{"formula": "Ag2HgSiTe4", "sg": "I-42m", "case": "electrons", "xc": "r2SCAN+SOC", "remark": "The undoped crystal's own electrons and holes change the coefficient by 10 μV/K or more up to 10¹⁹ per cm³ at 600 K and up to 10¹⁹ at 900 K, and the second set's often at heavier doping and lower temperature too. Those values hang on the gap, and on giving electrons and holes the same relaxation time. r2SCAN usually makes a gap too narrow. HSE06 gives these bands a gap of 0.48 eV", "thermoelectric power at 900 K and a carrier density of 1e+18 cm⁻³ [μV K⁻¹]": -127, "thermoelectric power at 900 K and a carrier density of 1e+19 cm⁻³ [μV K⁻¹]": -168, "thermoelectric power at 900 K and a carrier density of 1e+20 cm⁻³ [μV K⁻¹]": -144}
{"formula": "YSc(BO3)2", "sg": "R-3", "case": "electrons", "xc": "HSE06+SOC", "thermoelectric power at 900 K and a carrier density of 1e+18 cm⁻³ [μV K⁻¹]": -777, "thermoelectric power at 900 K and a carrier density of 1e+19 cm⁻³ [μV K⁻¹]": -578, "thermoelectric power at 900 K and a carrier density of 1e+20 cm⁻³ [μV K⁻¹]": -381, "thermoelectric power at 900 K and a carrier density of 1e+21 cm⁻³ [μV K⁻¹]": -188}
{"formula": "RbVO3", "sg": "Pbcm, orthorhombic", "case": "conduction electrons", "xc": "r2SCAN+SOC", "remark": "The electrons are so heavy that they may hop rather than move in bands, which the calculation assumes", "thermoelectric power at 900 K and a carrier density of 1e+18 cm⁻³ [μV K⁻¹]": -840, "thermoelectric power at 900 K and a carrier density of 1e+19 cm⁻³ [μV K⁻¹]": -641, "thermoelectric power at 900 K and a carrier density of 1e+20 cm⁻³ [μV K⁻¹]": -442, "thermoelectric power at 900 K and a carrier density of 1e+21 cm⁻³ [μV K⁻¹]": -242}
{"formula": "defect chalcopyrite CdAl2Se4", "case": "valence-band holes", "xc": "r2SCAN+SOC", "thermoelectric power at 900 K and a carrier density of 1e+18 cm⁻³ [μV K⁻¹]": 804, "thermoelectric power at 900 K and a carrier density of 1e+19 cm⁻³ [μV K⁻¹]": 606, "thermoelectric power at 900 K and a carrier density of 1e+20 cm⁻³ [μV K⁻¹]": 408, "thermoelectric power at 900 K and a carrier density of 1e+21 cm⁻³ [μV K⁻¹]": 214}
{"formula": "LiNbO3-type MgSnO3", "case": "conduction electrons", "xc": "HSE06+SOC", "thermoelectric power at 900 K and a carrier density of 1e+18 cm⁻³ [μV K⁻¹]": -492, "thermoelectric power at 900 K and a carrier density of 1e+19 cm⁻³ [μV K⁻¹]": -296, "thermoelectric power at 900 K and a carrier density of 1e+20 cm⁻³ [μV K⁻¹]": -124}
{"formula": "BaGa2O4", "sg": "P6322", "case": "electrons", "xc": "r2SCAN+SOC", "thermoelectric power at 900 K and a carrier density of 1e+18 cm⁻³ [μV K⁻¹]": -516, "thermoelectric power at 900 K and a carrier density of 1e+19 cm⁻³ [μV K⁻¹]": -320, "thermoelectric power at 900 K and a carrier density of 1e+20 cm⁻³ [μV K⁻¹]": -143}
{"formula": "BaSnS3", "sg": "Pnma, orthorhombic", "case": "valence-band holes", "xc": "r2SCAN+SOC", "remark": "The undoped crystal's own electrons and holes change the coefficient by 10 μV/K or more up to 10¹⁸ per cm³ at 900 K, and the second set's often at heavier doping and lower temperature too. Those values hang on the gap, and on giving electrons and holes the same relaxation time. r2SCAN usually makes a gap too narrow. HSE06 gives these bands a gap of 1.68 eV", "thermoelectric power at 900 K and a carrier density of 1e+18 cm⁻³ [μV K⁻¹]": 624, "thermoelectric power at 900 K and a carrier density of 1e+19 cm⁻³ [μV K⁻¹]": 535, "thermoelectric power at 900 K and a carrier density of 1e+20 cm⁻³ [μV K⁻¹]": 338, "thermoelectric power at 900 K and a carrier density of 1e+21 cm⁻³ [μV K⁻¹]": 148}
{"formula": "Mg2ZrO4", "sg": "C2/m, monoclinic", "case": "valence-band holes", "xc": "HSE06+SOC", "thermoelectric power at 900 K and a carrier density of 1e+18 cm⁻³ [μV K⁻¹]": 817, "thermoelectric power at 900 K and a carrier density of 1e+19 cm⁻³ [μV K⁻¹]": 619, "thermoelectric power at 900 K and a carrier density of 1e+20 cm⁻³ [μV K⁻¹]": 423, "thermoelectric power at 900 K and a carrier density of 1e+21 cm⁻³ [μV K⁻¹]": 244}
{"formula": "Ca2AlSbO6", "sg": "P2_1/c, monoclinic", "case": "conduction electrons", "xc": "HSE06+SOC", "thermoelectric power at 900 K and a carrier density of 1e+18 cm⁻³ [μV K⁻¹]": -545, "thermoelectric power at 900 K and a carrier density of 1e+19 cm⁻³ [μV K⁻¹]": -348, "thermoelectric power at 900 K and a carrier density of 1e+20 cm⁻³ [μV K⁻¹]": -165}
{"formula": "yavapaiite-type BaGe(PO4)2", "case": "valence-band holes", "xc": "r2SCAN+SOC", "thermoelectric power at 900 K and a carrier density of 1e+18 cm⁻³ [μV K⁻¹]": 795, "thermoelectric power at 900 K and a carrier density of 1e+19 cm⁻³ [μV K⁻¹]": 596, "thermoelectric power at 900 K and a carrier density of 1e+20 cm⁻³ [μV K⁻¹]": 398, "thermoelectric power at 900 K and a carrier density of 1e+21 cm⁻³ [μV K⁻¹]": 200}
{"formula": "Mg3ZnSe4", "sg": "P-43m", "case": "electrons", "xc": "r2SCAN+SOC", "thermoelectric power at 900 K and a carrier density of 1e+18 cm⁻³ [μV K⁻¹]": -435, "thermoelectric power at 900 K and a carrier density of 1e+19 cm⁻³ [μV K⁻¹]": -243, "thermoelectric power at 900 K and a carrier density of 1e+20 cm⁻³ [μV K⁻¹]": -95}
{"formula": "Rb2CuCl3", "sg": "Pnma, orthorhombic", "case": "conduction electrons", "xc": "HSE06+SOC", "thermoelectric power at 900 K and a carrier density of 1e+18 cm⁻³ [μV K⁻¹]": -528, "thermoelectric power at 900 K and a carrier density of 1e+19 cm⁻³ [μV K⁻¹]": -332, "thermoelectric power at 900 K and a carrier density of 1e+20 cm⁻³ [μV K⁻¹]": -151}
{"formula": "Ba6Te2Se3S", "sg": "C2/m, monoclinic", "case": "valence-band holes", "xc": "HSE06+SOC", "thermoelectric power at 900 K and a carrier density of 1e+18 cm⁻³ [μV K⁻¹]": 645, "thermoelectric power at 900 K and a carrier density of 1e+19 cm⁻³ [μV K⁻¹]": 448, "thermoelectric power at 900 K and a carrier density of 1e+20 cm⁻³ [μV K⁻¹]": 259, "thermoelectric power at 900 K and a carrier density of 1e+21 cm⁻³ [μV K⁻¹]": 106}
{"formula": "double perovskite Ba2DyNbO6", "case": "valence-band holes", "xc": "HSE06", "thermoelectric power at 900 K and a carrier density of 1e+18 cm⁻³ [μV K⁻¹]": 852, "thermoelectric power at 900 K and a carrier density of 1e+19 cm⁻³ [μV K⁻¹]": 654, "thermoelectric power at 900 K and a carrier density of 1e+20 cm⁻³ [μV K⁻¹]": 456, "thermoelectric power at 900 K and a carrier density of 1e+21 cm⁻³ [μV K⁻¹]": 258}
{"formula": "NdCuOTe", "sg": "P4/nmm", "case": "holes", "xc": "HSE06", "thermoelectric power at 900 K and a carrier density of 1e+18 cm⁻³ [μV K⁻¹]": 707, "thermoelectric power at 900 K and a carrier density of 1e+19 cm⁻³ [μV K⁻¹]": 509, "thermoelectric power at 900 K and a carrier density of 1e+20 cm⁻³ [μV K⁻¹]": 311, "thermoelectric power at 900 K and a carrier density of 1e+21 cm⁻³ [μV K⁻¹]": 124}
{"formula": "C12H6N4O2Zn", "sg": "Pc, monoclinic", "case": "conduction electrons", "xc": "HSE06+SOC", "thermoelectric power at 900 K and a carrier density of 1e+18 cm⁻³ [μV K⁻¹]": -750, "thermoelectric power at 900 K and a carrier density of 1e+19 cm⁻³ [μV K⁻¹]": -552, "thermoelectric power at 900 K and a carrier density of 1e+20 cm⁻³ [μV K⁻¹]": -352, "thermoelectric power at 900 K and a carrier density of 1e+21 cm⁻³ [μV K⁻¹]": -146}
{"formula": "K2PbP4O12", "sg": "I-4, tetragonal", "case": "valence-band holes", "xc": "r2SCAN+SOC", "thermoelectric power at 900 K and a carrier density of 1e+18 cm⁻³ [μV K⁻¹]": 716, "thermoelectric power at 900 K and a carrier density of 1e+19 cm⁻³ [μV K⁻¹]": 518, "thermoelectric power at 900 K and a carrier density of 1e+20 cm⁻³ [μV K⁻¹]": 322, "thermoelectric power at 900 K and a carrier density of 1e+21 cm⁻³ [μV K⁻¹]": 135}
{"formula": "C6H8O4Zn", "sg": "P-1, triclinic", "case": "conduction electrons", "xc": "r2SCAN+SOC", "remark": "The electrons are so heavy that they may hop rather than move in bands, which the calculation assumes", "thermoelectric power at 900 K and a carrier density of 1e+18 cm⁻³ [μV K⁻¹]": -816, "thermoelectric power at 900 K and a carrier density of 1e+19 cm⁻³ [μV K⁻¹]": -618, "thermoelectric power at 900 K and a carrier density of 1e+20 cm⁻³ [μV K⁻¹]": -419, "thermoelectric power at 900 K and a carrier density of 1e+21 cm⁻³ [μV K⁻¹]": -221}
{"formula": "Nb2S9", "sg": "P-1", "case": "holes", "xc": "HSE06+SOC", "thermoelectric power at 900 K and a carrier density of 1e+18 cm⁻³ [μV K⁻¹]": 717, "thermoelectric power at 900 K and a carrier density of 1e+19 cm⁻³ [μV K⁻¹]": 519, "thermoelectric power at 900 K and a carrier density of 1e+20 cm⁻³ [μV K⁻¹]": 320, "thermoelectric power at 900 K and a carrier density of 1e+21 cm⁻³ [μV K⁻¹]": 120}
{"formula": "β-Ag2CdI4", "sg": "I-42m, tetragonal", "case": "valence-band holes", "xc": "r2SCAN+SOC", "thermoelectric power at 900 K and a carrier density of 1e+18 cm⁻³ [μV K⁻¹]": 692, "thermoelectric power at 900 K and a carrier density of 1e+19 cm⁻³ [μV K⁻¹]": 494, "thermoelectric power at 900 K and a carrier density of 1e+20 cm⁻³ [μV K⁻¹]": 299, "thermoelectric power at 900 K and a carrier density of 1e+21 cm⁻³ [μV K⁻¹]": 125}
{"formula": "Cs4Sb2O5", "sg": "Cm", "case": "holes", "xc": "r2SCAN+SOC", "thermoelectric power at 900 K and a carrier density of 1e+18 cm⁻³ [μV K⁻¹]": 750, "thermoelectric power at 900 K and a carrier density of 1e+19 cm⁻³ [μV K⁻¹]": 551, "thermoelectric power at 900 K and a carrier density of 1e+20 cm⁻³ [μV K⁻¹]": 352, "thermoelectric power at 900 K and a carrier density of 1e+21 cm⁻³ [μV K⁻¹]": 147}
{"formula": "CoGa3", "sg": "P42/mnm", "case": "electrons", "xc": "r2SCAN+SOC", "remark": "The undoped crystal's own electrons and holes change the coefficient by 10 μV/K or more up to 10²¹ per cm³ at 300 K, up to 10²¹ at 600 K and up to 10²¹ at 900 K, and the second set's often at heavier doping and lower temperature too. Those values hang on the overlap, and on giving electrons and holes the same relaxation time", "thermoelectric power at 900 K and a carrier density of 1e+18 cm⁻³ [μV K⁻¹]": -31, "thermoelectric power at 900 K and a carrier density of 1e+19 cm⁻³ [μV K⁻¹]": -31, "thermoelectric power at 900 K and a carrier density of 1e+20 cm⁻³ [μV K⁻¹]": -31, "thermoelectric power at 900 K and a carrier density of 1e+21 cm⁻³ [μV K⁻¹]": -33}
{"formula": "NaPF6", "sg": "Fm-3m, cubic", "case": "valence-band holes", "xc": "HSE06+SOC", "remark": "The holes are so heavy that they may hop rather than move in bands, which the calculation assumes", "thermoelectric power at 900 K and a carrier density of 1e+18 cm⁻³ [μV K⁻¹]": 918, "thermoelectric power at 900 K and a carrier density of 1e+19 cm⁻³ [μV K⁻¹]": 720, "thermoelectric power at 900 K and a carrier density of 1e+20 cm⁻³ [μV K⁻¹]": 521, "thermoelectric power at 900 K and a carrier density of 1e+21 cm⁻³ [μV K⁻¹]": 322}
{"formula": "CdSnSbAs", "sg": "I2_12_12_1, orthorhombic", "case": "conduction electrons", "xc": "r2SCAN+SOC", "remark": "The undoped crystal's own electrons and holes change the coefficient by 10 μV/K or more up to 10¹⁸ per cm³ at 300 K, up to 10¹⁹ at 600 K and up to 10¹⁹ at 900 K, and the second set's often at heavier doping and lower temperature too. Those values hang on the gap, and on giving electrons and holes the same relaxation time. r2SCAN usually makes a gap too narrow. HSE06 gives these bands a gap of 0.01 eV", "thermoelectric power at 900 K and a carrier density of 1e+18 cm⁻³ [μV K⁻¹]": -87, "thermoelectric power at 900 K and a carrier density of 1e+19 cm⁻³ [μV K⁻¹]": -128, "thermoelectric power at 900 K and a carrier density of 1e+20 cm⁻³ [μV K⁻¹]": -138}